[ωB97X-D3(BJ)] gaseous Hf(MeCp)2(OMe)⁻, singlet, anion of: methoxobis(methylcyclopentadienyl)hafnium (remark: more diffuse functions might bind the anion more): shortest central atom–ligand distance d(Hf–C) = 2.381 Å, longest Hf–C distance from the central atom to a ligand = 2.547 Å, distance between Hf and O = 2.024 Å, MeCp-Hf-MeCp angle = 139 degrees, smallest MeCp-Hf-O angle = 110 degrees, largest MeCp-Hf-O angle = 111 degrees
[r2SCAN] amorphous In-Zn oxide (In:Zn = 1:3), Zn atom (bonded to 4 O; 2.98 Å from the defect) at an O vacancy holding two H (charge 0; as two H on metals; the missing O was bonded to 3 In and 1 Zn; nearest metals In at 2.1 Å, Zn at 2.1 Å, In at 2.2 Å, In at 2.6 Å and Zn at 2.9 Å) (remark: such values missed their lab check; a learned potential made the glass): nuclear quadrupole coupling constant C_Q of ⁶⁷Zn = 13.5 MHz, η_Q = 0.57
[r2SCAN + spin-orbit coupling + Boltzmann transport with a constant mean free path] CaCu5-type Cu5Y in P6/mmm, r2SCAN-relaxed structure (remark: not checked against measurements): three-axis average of the transverse orbital MR at a field-mean free path product of 100 T nm = 2.9 %, three-axis average of the transverse orbital MR at a field-mean free path product of 1000 T nm = 54 %, ordinary (orbital) longitudinal magnetoresistance averaged over three axes at a field–mean-free-path product of 100 T nm = 1.3 %, ordinary (orbital) longitudinal magnetoresistance averaged over three axes at a field–mean-free-path product of 1000 T nm = 20 %
[ωB97M-V//ωB97X-D3(BJ)] the gas-phase dissociation AsH2(NHMe)⁺ → AsH2⁺ + NHMe (remark: not checked against measurements): ΔE_diss(0 K) = 3.57 eV
[r2SCAN+rVV10//rev-vdW-DF2] hexagonal niobium disilicide in P6422, (10-12) face, outer planes as cut: NbSi/Nb/NbSi/Si at depths of 0.0/0.5/0.9/1.3 Å (remark: not checked against measurements): electron work function = 3.86 eV [measured: NbSi2 (P6222): work function = 4.18 eV (298 K)]
[HSE06 on r2SCAN+rVV10 geometries] wurtzite AlN with Mn replacing Al at the 180° domain wall on (10-10), inversion domain boundary of zigzag IDB* type, charge state -1, wall area per defect 93 Å², wall advancing as a flat plane (remark: not checked against measurements): intrinsic domain-wall motion barrier (no defect) for the same wall area = 3.071 eV
[r2SCAN+rVV10] polar orthorhombic (Pca21) ZrO2 with Sc on 12.5% of the cation sites and Ta on 12.5% of the cation sites, stress-free, one quasi-random Zr24Sc4Ta4O64 cell: average Bader charge of Sc = 2.13 e, average Bader charge of Zr = 2.69 e, average Bader charge of Ta = 3.04 e, average Bader charge of O = -1.33 e
[transition-state theory on CCSD(T)//PBE0-D3(BJ)] gas-phase reaction SnMe3(NHMe) → SnHMe3 + HN=CH2 (remark: not checked against measurements): log10 of the high-pressure-limit unimolecular rate constant k∞ in s⁻¹ at 200 °C = -16.3, log10 of the high-pressure-limit unimolecular rate constant k∞ in s⁻¹ at 300 °C = -11.2, log10 of the high-pressure-limit unimolecular rate constant k∞ in s⁻¹ at 400 °C = -7.6
[scalar-relativistic CCSD(T)] single gas-phase pair of neutral H and Zr atoms, lowest potential curve found, separated-atom asymptote set to zero (remark: not checked against measurements): interatomic potential at 1.2 Å = 1.894 eV, interatomic potential at 1.3 Å = 0.179 eV, interatomic potential at 1.4 Å = -0.996 eV, interatomic potential at 1.5 Å = -1.727 eV
[optB88-vdW//rev-vdW-DF2] cleavage of Ti(CH3)Cl3* into TiCl3* and CH3* on γ-TiAl(110) terminated by Al (remark: the same calculation in rev-vdW-DF2 missed its lab check): reaction barrier measured from the adsorbed reactant = 0.71 eV, TS energy vs. gas-phase reactant = -1.67 eV
[RPBE//r2SCAN+rVV10] α-cristobalite SiO2(101) with 4.9 single silanols per nm², etch step (*O)SiF3 + H2O(g) → *OH + SiF3(OH)(g) (H2O breaking the last Si-O back bond), 1.63 nm² cell (remark: not checked against measurements): reactant adsorption energy (negative if bound) = -0.15 eV, reaction energy from separated reactants to separated products = 0.10 eV, reaction energy from separated reactants to adsorbed products = -0.17 eV, energy required to desorb the volatile reaction product = 0.27 eV
[RPBE//rev-vdW-DF2] H2O* → OH* + H* on Mo(110) already carrying 2.7 × 10¹⁴ CH2CHCH2/cm², lateral cell area: 1.12 nm²: reaction barrier measured from the adsorbed reactant = 0.40 eV, reverse reaction barrier with respect to separately adsorbed products = 1.57 eV, E_TS(covered) − E_TS(clean), both relative to the gas phase = 0.06 eV
[B2GP-PLYP-D3(BJ)//ωB97X-D3(BJ)] dissociation of gaseous Al(CF3)2 into Al(CF3) and CF3 (remark: not checked against measurements): BDE(0 K) = 1.57 eV
[DD-PBE0 on HSE06 geometries] alpha-aluminum(III) oxide, silicon–vacancy complex (Si_{Al}–V_{Al}), charge +1, spin 3/2, about C3 symmetry, nucleus: O with 4 Al at 1.85 to 2.03 Å, 2.74 Å from the atom with the most spin, mean of 3 alike (remark: the ground state is unsure): ¹⁷O Fermi contact term = -0.95 MHz, anisotropic part b of the ¹⁷O hyperfine interaction (A∥ = a_iso + 2b) = -1.06 MHz, ¹⁷O nuclear quadrupole coupling e²Qq/h = 1.93 MHz, net spin within the atom's Voronoi cell = 0.017 electrons
[HISS] monoclinic HfO2 in P21/c, interstitial Hf, net spin 1 μB at charge +3 and 0 μB at charge +2 (remark: such values missed their lab check): Franck–Condon energy E_FC in final charge state +3, from the ground-state geometry of initial charge state +2 = 0.93 eV, S_HR in charge state +3, from the geometry of charge state +2 = 29, effective mode energy in charge state +3, one-dimensional +3/+2 configuration coordinate = 25 meV, Franck–Condon energy E_FC in final charge state +2, from the ground-state geometry of initial charge state +3 = 0.80 eV, S_HR in charge state +2, from the geometry of charge state +3 = 26, effective mode energy in charge state +2, one-dimensional +3/+2 configuration coordinate = 23 meV
[r2SCAN+rVV10//rev-vdW-DF2] rutile VO2 in P42/mnm (remark: has imaginary modes; open d shells are described poorly without a U; only collinear orders in a small cell were searched): net magnetic moment per f.u. = 1 μ_B, maximum magnetic moment on an individual atom = 1.07 μ_B
[HISS] an O vacancy near the interface of amorphous Al2O3 on amorphous InGaZnO4, 1.6 Å into the amorphous InGaZnO4 from interface 2, at a site bonded to 2 In + 2 Zn, Fermi level at the VBM of amorphous InGaZnO4, against O2 molecules (remark: one site in one model; includes a wider rearrangement of the stack; not converged with the cell's size; a lower structure may be missing; not checked against measurements): E_form(q = +2) = -2.74 eV
[rev-vdW-DF2] CH3CHO* on the Ni-terminated δ-Ni2Si(100) surface (axes b < a < c): ΔE_ZPE upon adsorption = 0.04 eV, net atoms-in-molecules (AIM) charge of the adsorbate = -0.05 e, ΔΦ (after minus before adsorption) at one adsorbate per 1.05 nm² = -0.89 eV, highest harmonic vibrational frequency of the adsorbate = 3048 1/cm
[PBE0-D3(BJ)//ωB97X-D3(BJ)] dissociative electron attachment to gas-phase AlH2Br yielding H⁻ and AlHBr (remark: not checked against measurements): E_th (thermochemical, 0 K) = 2.73 eV
[r2SCAN+rVV10] an adatom of H on free-standing monolayer MoS2 (2H) under 2% biaxial tension (remark: not checked against measurements): E^f[D^0] with H2(g) as the reservoir = 1.48 eV
[PBEsol + spin-orbit coupling + Landauer transport] Ir-on-Al point defect in the 52.2° asymmetric (3 -4 0)//(2 -11 10) Σ75 grain boundary of IrAl (CsCl structure), minimum-energy configuration among those tested, 2.98 antisite atoms/nm² (remark: the same calculation in r2SCAN missed its lab check on pure metals' clean boundaries; may not be converged): specific resistance = 8.80 fΩ m², mean electron reflection probability for incidence from the (3 -4 0) grain = 72.8 %, mean electron reflection probability for incidence from the (2 -11 10) grain = 73.1 %, ballistic Landauer conductance per unit area = 0.08289 ×10¹⁵ S/m²
[HSE06] β-gallium sesquioxide, gallium vacancy, charge 0, spin 1/2, on the Ga site with 4 O at a mean 1.84 Å, about C1 symmetry, nucleus: O with 1 O at 1.31 Å and 1 Ga at 1.99 Å, 1.31 Å from the atom with the most spin (remark: this charge is never the stable one): ¹⁷O Fermi contact term = -38.2 MHz, anisotropic part b of the ¹⁷O hyperfine interaction (A∥ = a_iso + 2b) = -67.4 MHz, ¹⁷O nuclear quadrupole coupling e²Qq/h = -13.7 MHz, quadrupolar asymmetry parameter η_Q = 0.55, net spin within the atom's Voronoi cell = 0.375 electrons, integrated s spin density inside the atomic PAW sphere = 0.007 electrons
[r2SCAN] cubic indium monoarsenide in F-43m, pure-edge Lomer dislocation with b = a/2⟨110⟩, Burgers vector 1/2⟨110⟩, line along ⟨110⟩, glide plane (001), core structure: 5/7 ring, dipole array with cores 21 Å apart (remark: not checked against measurements; the cell has little or no gap, so it may not be converged; the crystal between the cell's cores is strongly sheared): d_min(In-As) at the In core = 2.56 Å, max. In-As bond length, In core = 2.88 Å, In–In bond distance in the In core = 2.76 Å
[HSE06 on r2SCAN+rVV10 geometries] 180° polarization domain wall on (11-20) in wurtzite-structure ZnSe, (11-20) armchair IDB, ε_xx = ε_yy = +3% with z ∥ c (remark: not checked against measurements): DW energy = 109.2 mJ/m², areal energy barrier for rigid domain-wall motion by one step = 104.7 mJ/m²